Q: What does DFT (r2SCAN) give for Gd(IO3)3 (space group P21/c)?
A: The bulk modulus is 34 GPa.